Calculations on Ag5SiO4(110) (Pnnm) (outermost layer 2 O (out of Ag2O2), subsurface 2 Ag (out of Ag2O2) and Si, from the bulk band edges) with r2SCAN yield a VBM depth below vacuum of 6.11 eV.
Calculations on CuAlSeS(101) (I2_12_12_1) (outermost layer Cu, subsurface Se, from the bulk band edges) with r2SCAN yield a VBM depth below vacuum of 5.27 eV.
Calculations on a F(O) center in double perovskite Ba2ScSbO6 with HSE06 yield a (-/+) charge transition level above the VBM of 3.91 eV and a (-/+) charge transition level below the CBM of 1.44 eV.
Calculations on In on Cd's site in Cd3SiO5 (P4/nmm) (site 2c at 0.25 0.25 0.46, in the growth that favours it most) with r2SCAN with HSE06 band edges (remark: further charges may be stable) yield a defect formation energy at the valence band maximum (q = +1) of -2.56 eV and a defect formation energy at the valence band maximum (q = 0) of -0.07 eV.
Calculations on LaFeN2(0001) (P3_121) (outermost layer half a plane of La, subsurface N, from the bulk band edges) with HSE06 yield an electron affinity χ of 1.55 eV.
Calculations on double perovskite Ca2FeSbO6(001) (outermost layer 2 O, subsurface FeSb, from the bulk band edges) with HSE06 yield an electron affinity χ of 3.50 eV.
Calculations on Sr5Ge2N6(110) (C2/c) (outermost layer N, subsurface Sr, GeN, Sr, N and Sr) with r2SCAN yield a γ_surf of 0.87 J/m^2.
With r2SCAN with HSE06 band edges, we obtain for an Al(Ca) center in Ca11Al14O32 (C2) (site 4c at 0.13 0.36 0.39, in the growth that favours it most) (remark: further charges may be stable) a defect formation energy at the valence band maximum (q = +1) of -2.17 eV and a defect formation energy at the valence band maximum (q = -1) of 7.45 eV.
Calculations on ZnIn2S4 (R3m) with r2SCAN+rVV10 yield an energy above the convex hull of 78 meV/atom, a cohesive energy of the solid of 3.51 eV atom⁻¹ and a density of 4.42 g/cc. When ZnIn2S4 ((III)a layered polytype, R3m) is measured, the density is 4.42 g/cm³.
Calculations on interstitial H in BaAg2SnSeS3 (P1) (in the growth that favours it most) with r2SCAN+rVV10 with HSE06 band edges yield a formation energy with the Fermi level at midgap of 1.51 eV.
With HSE06, we obtain for a Li(Zn) center in ordered ZnSe0.75S0.25 (P-43m) (remark: further charges may be stable) a (-/0) charge transition level above the VBM of 0.12 eV and a (-/0) charge transition level below the CBM of 2.46 eV.
Calculations on monoclinic AgO(10-1) (outermost layer O, subsurface 2 Ag, from the bulk band edges) with r2SCAN yield an electron affinity χ of 5.52 eV.
Calculations on the (O(As) + O(As)) complex in zinc-blende AlAs with HSE06 (remark: the host may rearrange around O_As–O_As(-2); shallow levels aren't counted) yield a lowest stable charge state q_min of -2 e.
Calculations on a V(N) center in MgGeN2 (Cm) (site 2a at 0.44 0 0.8) with r2SCAN with HSE06 band edges (remark: further charges may be stable) yield a photoluminescence linewidth at 300 K for recombination of a valence-band hole with the defect in charge state 0 of 0.49 eV.
Calculations on Ba3S4I2(110) (C2/c) (outermost layer I, subsurface S) with r2SCAN+rVV10 yield a γ_surf of 0.54 J/m^2.
Calculations on the (100) surface of In2O3 (Pbcn) (ending in O over In) with r2SCAN yield a γ_surf of 1.28 J/m^2.
Calculations on SrV3O7(100) (Pnma) (outermost layer Sr, subsurface 2 O, O and 2 V, from the bulk band edges) with HSE06 yield a VBM depth below vacuum of 4.13 eV.
Calculations on the (111) surface of inverse Heusler Mn2RhGa (F-43m) (ending in Mn over Rh) with r2SCAN yield a work function Φ of 3.44 eV.
With HSE06, we obtain for Ca2AlMoO6(001) (P2_1/c) (outermost layer 2 O, subsurface AlMo, from the bulk band edges) a VBM depth below vacuum of 5.14 eV.
Calculations on a V(Si) center in Si2N2O (Cmc2_1) with HSE06 (remark: v_Si(-3) may not be converged; v_Si(-4) may not be converged; v_Si can rearrange into a lower defect) yield a (4-/3-) charge transition level above the VBM of 4.49 eV and a (4-/3-) charge transition level below the CBM of 2.11 eV.
With HSE06, we obtain for the (01-12) surface of Ga7Te10 (R32) (ending in Ga over Ga and Te, from the bulk band edges) a VBM depth below vacuum of 5.34 eV.
Calculations on a random alloy of CoRhSi (Pnma) with r2SCAN yield an average sphere-integrated spin moment magnitude per Co atom of 1.23 Bohr magnetons and an average sphere-integrated spin moment magnitude per Rh atom of 0.10 Bohr magnetons.
With r2SCAN, we obtain for Ba2V2O7(010) (C2/m) (outermost layer Ba, subsurface 2 O, from the bulk band edges) an electron affinity χ of 1.44 eV.
Calculations on Cu(AsF6)2 (P-1) with r2SCAN+rVV10 yield a vertical distance between the top and bottom atoms of a layer of 6.89 Å, an interlayer spacing in the crystal of 7.97 Å and a shortest interatomic distance between layers of 2.86 Å.